HSE03 predicts that monoclinic ordered Zr0.25Ti0.75S2 (C2/m, monoclinic) (remark: doubtful: it includes the strain energy of another functional's geometry) has a configurational energy (R-3m ordering taken as zero) of 0.042 meV per atom.
rSCAN gives tetragonal Ti-Ru-Cu compound Ti3Ru2Cu (P4/mmm, tetragonal) a calculated energy gap of 0.0 eV.
DFT-LDA gives orthorhombic ordered PbMg0.5Hg0.5S2 (Pmm2, orthorhombic) an E_form of -0.7 eV atom⁻¹.
GGA-PBEsol predicts that FeCoNi3 (Imm2) has an E_form of 0.0 eV atom⁻¹.